r²SCAN run on Sc4MgIn3 [I4/mmm] finished: largest atomic magnetic moment = 0.34 μB, saturation magnetisation μ_0M_s = 0.00 T, absolute spin polarisation at the Fermi level = 0.00 %